With HSE06+D3, we obtain for alpha-oxygen (O) (under an applied pressure of 4.5 GPa) an a of 5.312 Å, a b of 3.024 Å, a c-axis length of 3.922 Å, a density of 2.002 g/cc, an average nearest-neighbor distance of 1.207 Å and a shortest bond length from O to its first coordination sphere of 1.207 Å. Experimentally, O2 (α, C2/m) at ambient pressure has a density of 1.53 g/cm³ (crystallographic).

Calculations on rhenium palladium oxide (RePdO4) in P21/c, #14 with DFT (r2SCAN) yield a ⟨d⟩ from the Re site to its 6 NNs of 1.905 Å.

Calculations on NaCl-type gallium nitride (-1.5% (110) biaxial strain) with DFT (r2SCAN) yield an E(ε) − E(0) of 7.762 meV per atom and a mean in-plane stress (negative in compression) of -9.047 GPa.

With BLYP, we obtain for Heusler MnCo2Sn (+0.5% (111) biaxial strain) an average DOS within approximately ±0.2 eV of the Fermi level of 0.310 states/eV per atom, an average vF of 5.633 10⁵ m/s, a spin polarization near EF of 84.65 % and a largest local magnetic moment (spin contribution) of 3.115 μ_B. Measurements on unstrained MnCo2Sn (L2_1, Fm-3m) find an ordered moment of 4 μB (for Mn).

With DFT (r2SCAN), we obtain for NbWCN in Pm, #6 an average DOS within approximately ±0.2 eV of the Fermi level of 0.291 states/eV per atom.

With HISS, we obtain for dysprosium zinc silicide (DyZnSi) in P-6m2, #187 an average DOS within approximately ±0.2 eV of the Fermi level of 0.305 states/eV per atom, a spin polarization near EF of -0.98 % and a largest local magnetic moment (spin contribution) of 5.103 μ_B.

With DFT (LDA), we obtain for RbKNaSb in P63mc a computed band-gap energy of 0.43 eV.

With HISS, we obtain for pyrite platinum pernitride (+0.8% (001) biaxial strain) a computed band-gap energy of 3.21 eV.

Calculations on LiZnIn in C2/m with PET-OMAD-S (machine-learned potential) yield a GH of 18.78 GPa, an E_VRH of 49.73 GPa, an isotropic Poisson ratio (VRH) of 0.324, a longitudinal acoustic velocity (polycrystalline average) of 3.548 km/s, a transverse elastic wave velocity in the polycrystal of 1.812 km/s and a θD from elastic constants of 230.2 K.

Calculations on CsPbBr3 in P4/mbm with DD-RSH-CAM yield a computed band-gap energy of 3.21 eV.

With DFT (r2SCAN), we obtain for GaAlBi2 in Pmm2 (+3% biaxial strain in the (001) plane) an a of 4.644 Å, a b of 4.644 Å, a c-axis length of 18.41 Å, a density of 6.455 g/cc, an average nearest-neighbor distance of 2.782 Å and a shortest bond length from Ga to its first coordination sphere of 2.780 Å.

With MACE-MPA-0 (machine-learned potential), we obtain for the W-Cr-Mo compound W2CrMo in P4/mmm, #123 a lowest Γ-point phonon frequency excluding acoustic modes (imaginary reported as negative) of 129.7 1/cm.

Calculations on GaAl3N3Sb in Cm, #8 with optB88-vdW yield an average DOS within approximately ±0.2 eV of the Fermi level of 0.281 states/eV per atom.

Calculations on the W-Cu compound WCu5 in P-62m, #189 with EAM (force field) yield an elastic stiffness constant C11 of 25.14 GPa, an elastic stiffness constant C12 of 231.7 GPa, an elastic stiffness constant C13 of 28.81 GPa, an elastic stiffness constant C33 of 216.9 GPa and an elastic stiffness constant C44 of -0.27 GPa.

Calculations on GdTe2 in P4/nmm (-1% uniaxial strain along [001]) with PET-OMat-S (machine-learned potential) yield a volume per atom of 29.8 Å³ per atom.

With DFT (PBEsol), we obtain for BaSrGa2F10 in Imm2 a volume per atom of 15.9 Å³ per atom.

Calculations on manganese pyrovanadate (Mn2V2O7) in C2/c, #15 with hybrid DFT (HSE06) yield a magnetic moment per atom of 0.91 μB per atom.

Calculations on the Mn-Nb-Zn compound MnNbZn4 in F-43m, #216 with DFT (r2SCAN) yield a volume per atom of 14.7 Å³ per atom.

With AK13, we obtain for MgZn3SeTe3 in P3m1 (on the lattice of MgCd3SeTe3) a hole effective mass mh* harmonically averaged over directions of 0.441 m0.

With MACE-MPA-0 (machine-learned potential), we obtain for La2Rh2SiGeN2 in Imma, #74 (under an applied pressure of 2.5 GPa) a volume per atom of 16.7 Å³ per atom.

With hybrid DFT (HSE06), we obtain for lanthanum thallium oxide (La4Tl2O) in I4/mmm, #139 an average DOS within approximately ±0.2 eV of the Fermi level of 0.372 states/eV per atom, a GH of 30.58 GPa, an E_VRH of 78.17 GPa, an elastic stiffness constant C11 of 115.5 GPa, an elastic stiffness constant C12 of 39.96 GPa and an elastic stiffness constant C13 of 34.50 GPa.

Calculations on RuCo2CuAl4 in I4/mmm (+0.75% biaxial strain in the (001) plane) with DFT (PBEsol) yield a volume per atom of 12.2 Å³ per atom.

Calculations on the Ta-Rh-Co compound TaRhCo2 in P4/mmm, #123 (-3% biaxial strain in (100), no Poisson relaxation) with revTPSS yield a computed band-gap energy of 0.00 eV.

Calculations on Rb2MgCl2Br2 in I4/mmm, #139 with SevenNet-l3i5 (machine-learned potential) yield a ΔEf of -1.88 eV per atom.